{"compound": "YScMg4Zn2", "space_group": "P-4m2", "method": "r2SCAN meta-GGA", "average QTAIM charge of Y [e]": 1.18, "average QTAIM charge of Sc [e]": 1.15, "average QTAIM charge of Mg [e]": 0.66, "average QTAIM charge of Zn [e]": -2.47}
{"compound": "Cu3CrTe3S", "space_group": "R3m", "method": "r2SCAN meta-GGA", "average QTAIM charge of Cu [e]": 0.29, "average QTAIM charge of Cr [e]": 1.00, "average QTAIM charge of Te [e]": -0.35, "average QTAIM charge of S [e]": -0.80}
{"compound": "half-Heusler ZrPdSn", "method": "r2SCAN meta-GGA", "average QTAIM charge of Zr [e]": 1.67, "average QTAIM charge of Pd [e]": -1.45, "average QTAIM charge of Sn [e]": -0.21}
{"compound": "C9H20ClO3PV", "space_group": "P-1", "method": "r2SCAN+rVV10", "average QTAIM charge of V [e]": 2.03, "average QTAIM charge of H [e]": 0.04, "average QTAIM charge of C [e]": -0.16, "average QTAIM charge of P [e]": 2.90, "average QTAIM charge of O [e]": -1.17, "average QTAIM charge of Cl [e]": -0.67}